Calculated properties

PBEsol gives ZrB2 in P6/mmm (on the lattice of TaB2) a c-axis resistivity–mean free path product of 26.25 10⁻¹⁶ Ω m².
r2SCAN predicts that CMo$_{2}$N$_{2}$Ta in P$\bar{6}$m2 has a density of states within about 0.2 eV of the Fermi energy of 0.298 states/eV per atom.
PBEsol gives Mo$_{2}$Ta in I4/mmm (constrained to the TaNi$_{2}$ lattice) a mean nearest-neighbour distance of 2.562 angstrom and a mean bond length between the Mo site and its 10 nearest neighbours of 2.574 angstrom.
PET-OMAD-S (machine-learned potential) gives half-Heusler LiMgP a volume of 17.7 Å3/atom.